Formula, Space group, Case, Functional, Result
ordered Cd₀.₅Mg₀.₅Se, P3m1, -, DFT (PBEsol), frequency of the lowest Γ-point optical mode (negative values denote imaginary frequencies) 42.19 1/cm
GaInAsBi, R3m, -, DFT (PBE), frequency of the lowest Γ-point optical mode (negative values denote imaginary frequencies) 35.16 1/cm
B4NP2As, Amm2, -, DFT (PBEsol), frequency of the lowest Γ-point optical mode (negative values denote imaginary frequencies) 168.8 1/cm
aluminum indium gallium arsenide (Al₂InGa₃As₆), P31m, (0001) in-plane biaxial strain of -0.8%, DFT (PBEsol), frequency of the lowest Γ-point optical mode (negative values denote imaginary frequencies) 52.12 1/cm
tin selenide (SnSe₂), Fd3̄m, -, PET-OMat-S (machine-learned potential), frequency of the lowest Γ-point optical mode (negative values denote imaginary frequencies) 48.76 1/cm
macedonite (PbTiO₃), -, (001) in-plane biaxial strain of +0.8%, PET-MAD-S 1.6 (machine-learned potential), frequency of the lowest Γ-point optical mode (negative values denote imaginary frequencies) 88.54 1/cm
graphite (C), P63/mmc, -0.5% biaxial strain in the (0001) plane, DFT (LDA), frequency of the lowest Γ-point optical mode (negative values denote imaginary frequencies) 44.47 1/cm
ordered Ge₀.₂Si₀.₈C, I4̄m2, -, PET-OMat-S (machine-learned potential), frequency of the lowest Γ-point optical mode (negative values denote imaginary frequencies) 179.3 1/cm
2H-SiC, P63mc, -1.5% uniaxial strain along [11-20], DFT (PBEsol), frequency of the lowest Γ-point optical mode (negative values denote imaginary frequencies) 251.5 1/cm
ordered Ge₀.₂₅Si₀.₇₅C, P3m1, "under biaxial strain of -1.5% in the (0001) plane, other dimensions fixed", DFT (PBEsol), frequency of the lowest Γ-point optical mode (negative values denote imaginary frequencies) 145.8 1/cm; mean high-frequency relative permittivity 7.291
WS2, -, "sheet, -0.8% biaxial strain in its plane", DFT (r2SCAN), frequency of the lowest Γ-point optical mode (negative values denote imaginary frequencies) 297.0 1/cm
B2 AuMg, Pm-3m, +1.2% uniaxial strain along [001], EAM (force field), frequency of the lowest Γ-point optical mode (negative values denote imaginary frequencies) 254.0 1/cm